DFT results

We ran r²SCAN+rVV10 on the Fm-3m NaCl (100)/Pa-3 PtP2 (110) interface, lattice match 4 and found that its W_sep is 0.276 J/m², its d_min (film–substrate) is 2.69 angstrom and its interface dipole barrier is -1.28 eV.